First-principles data

compound	space group	case	theory	remark	result	measured
chalcopyrite CdSb2Si	-	-	SCAN+rVV10	-	calculated widest gap near the Fermi level 0.286 eV; calculated gap between filled and empty levels 0.286 eV	-
Ge2HfO8Sn	Imm2	neutral Hf antisite on the Ge site (site 1 of 2), 36-atom supercell, referenced to the pure elements	r2SCAN	doubtful	defect formation energy -5.89 eV	-
AlGaSe4Sr	P4/nbm	(100) slab, d_slab = 3.8 Å	PBEsol	-	surface energy 0.28 J/m2	-
IrMgPtTi	I-4m2	Ni-for-Pt substitution, 1-in-8 replacement	r2SCAN	doubtful: the average over energy may be far from the value at the Fermi level itself, and can even change the other way	density of states within about 0.4 eV of the Fermi level 0.352 states/eV per atom	-
Se4Ti5	I4/m	S-for-Se substitution, 1-in-12 replacement	r2SCAN	-	density of states within about 0.4 eV of the Fermi level 0.742 states/eV per atom	-
TiAlN	I-4m2	-	rMS-RPBEl	-	density of states within about 0.2 eV of the Fermi level 0.605 states/eV per atom	-
D4 AgSbTe2	-	(110) slab, d_slab = 15.0 Å	LDA	-	work function 4.58 eV	-
O2V(R)	-	(100) slab, d_slab = 6.8 Å	PBEsol	-	density of states within about 0.2 eV of the Fermi level 0.463 states/eV per atom; spin polarisation near the Fermi level 70.61 %; largest spin moment on one atom 1.057 μB	-
Hf2MoS8Sn	C2/m	neutral S vacancy (next to 2 Hf and 1 Sn), 24 atoms per supercell	r2SCAN	-	mean outward shift of the defect site's first shell of neighbours 0.131 Å; largest shift of a host atom 0.393 Å	-
Ge3O8Ti	P2/m	neutral Ge vacancy (site 1 of 2), 48 atoms per supercell	r2SCAN	doubtful: the moment doesn't fit the electron count, so bands are partly filled on this k-mesh	net spin moment of the cell 2.334 μB; largest spin moment on one atom 0.746 μB	-
Co2Ni7	P-31m	(11-20) surface, 4.2 Å film	PBEsol+DMFT	-	largest lasting moment of a d shell in the paramagnet 1.366 μB; largest instantaneous moment of a d shell 1.786 μB; mass enhancement of the quasiparticles 3.457	-
CoNi3	P63/mmc	-	MACE-MPA-0 (machine-learned potential)	-	shear modulus (Hill average) 96.74 GPa; Young's modulus (Hill average) 252.2 GPa; elastic constant C11 361.9 GPa; elastic constant C12 162.3 GPa; elastic constant C13 122.6 GPa; elastic constant C33 386.7 GPa	-
Al3LaPd2	P6/mmm	In-for-Al substitution, doped with 5.56% indium	PBEsol	-	density of states within about 0.4 eV of the Fermi level 0.486 states/eV per atom	-
AgP3SiSn	P1	-	PBEsol	-	bulk modulus 78 GPa	-
C6Cr23	Fm-3m	Mn-for-Cr substitution (3-fold site), 1-in-23 replacement	PET-OMat-S (machine-learned potential)	-	substitution energy -0.04 eV	-
LuCuAs2	P4/nmm	(100) surface, 5.7 Å film	PBEsol	-	work function 4.52 eV	-
Pt3Ni3Ge2Si4	Pmm2	As substituting for Si (site 3 of 4), 1 in 16	BEEF-vdW	doubtful: it includes the strain energy of another functional's geometry	substitution energy 0.88 eV	-
As2CrSc	R-3m	(11-20) slab, d_slab = 5.6 Å	HSE06	-	calculated band gap 0.00 eV	-
ZrTa3C4	I4/mmm	neutral Zr-on-Ta antisite (site 2 of 2), 40-atom cell, from the pure elements	HSE06	doubtful: it includes the strain energy of another functional's geometry	defect formation energy -0.85 eV	-
S4Sb6Te5	Cm	nanosheet, number of layers: 1	rVV10	-	energy of formation -0.12 eV/atom	-
AsBePSn	I212121	Nb-for-Sn substitution, 1-in-8 replacement	PBEsol	-	net spin moment of the cell 1 μB; largest spin moment on one atom 0.518 μB	-
H4K2Mg	I4/mmm	(100) slab, d_slab = 10.0 Å	HSE06	-	calculated band gap 3.40 eV	-
CdSSe5Zn5	Cm	neutral Se vacancy (site 2 of 5), 36-atom supercell, referenced to the pure elements	MACE-MPA-0 (machine-learned potential)	-	defect formation energy 2.85 eV	-
CoF6Ir	R-3	-	LDA	-	density of states within about 0.4 eV of the Fermi level 0.827 states/eV per atom; spin polarisation near the Fermi level -50.40 %; largest spin moment on one atom 2.746 μB	-
AlBiS2	P-1	-	PBEsol	-	density of states within about 0.4 eV of the Fermi level 0.119 states/eV per atom	-
LaRhSn2	R-3m	Ag-for-Rh substitution, 1-in-8 replacement	SevenNet-l3i5 (machine-learned potential)	-	substitution energy 1.12 eV	-
CdTe	Pbca	(010) slab, d_slab = 4.6 Å	HISS+SOC	-	calculated smallest direct gap 3.060 eV	bulk CdTe (F-43m): band gap 1.45 eV (298 K)
BiTe3Y4	I4/mmm	-	PBEsol	-	lowest optical phonon at the zone centre (negative if imaginary) 26.18 cm⁻¹	-
kesterite-type Cu2S4SnZn	-	Si-for-S substitution, 1-in-16 replacement	PBEsol	-	substitution energy 2.40 eV	-
MoSe6VW	Cm	-	rev-vdW-DF2	-	volume 20.2 Å³/atom	-
TaCo2Al5	I4/mmm	-	r2SCAN	-	lattice constant a 3.893 Å; lattice constant c 14.24 Å	-
Hf3PtS8	P2/m	nanosheet, 2L	MACE-MPA-0+D3(BJ) (machine-learned potential)	-	cleavage energy 0.47 J/m2	-